Simulation summary

Q: What does DFT (r2SCAN) give for SnGe2Si in I-42d?
A: The formation enthalpy is 0.04 eV atom⁻¹.

Task: estimate the DFT (r2SCAN) result for Ba3PtZrSe3S3 in Cc.
Answer: formation enthalpy -1.87 eV atom⁻¹